compound, space group, theory, remark, Pugh's ratio B/G, compressional wave velocity [km s⁻¹], transverse wave speed cT [km s⁻¹], mean sound speed [km s⁻¹], Debye characteristic temperature [K], minimal lattice thermal conductivity (k_min) [W/m-K]
Nd2Ni2In, "P4/mbm, tetragonal", r²SCAN, "metallic, and in good metals electrons carry most of the heat", 2.35, 3.87, 2.02, 2.26, 242, 0.57
Rb4La3BiSe8, "R-3m, rhombohedral", r2SCAN+rVV10, -, 1.75, 3.60, 2.05, 2.28, 211, 0.42
SrAg4Ge2, "Cmmm, orthorhombic", r²SCAN, "metallic, and in good metals electrons carry most of the heat", 2.47, 3.82, 1.96, 2.20, 239, 0.58
BiMgIrO6, "P-31c, trigonal", r²SCAN, -, 1.90, 5.02, 2.79, 3.11, 404, 1.1
Y5Ni2, "C2/c, monoclinic", r²SCAN, "metallic, and in good metals electrons carry most of the heat", 3.07, 3.89, 1.86, 2.09, 211, 0.49
Pd8Ge2Se, C2/m, r²SCAN, "metallic, and in good metals electrons carry most of the heat", 4.63, 4.24, 1.74, 1.97, 235, 0.69
Zn5Al2, "P4/mbm, tetragonal", r²SCAN, "metallic, and in good metals electrons carry most of the heat", 3.57, 4.27, 1.93, 2.17, 258, 0.72
Rb2NaMoF6, "Fm-3m, cubic", r2SCAN+U, -, 1.80, 4.37, 2.47, 2.74, 324, 0.82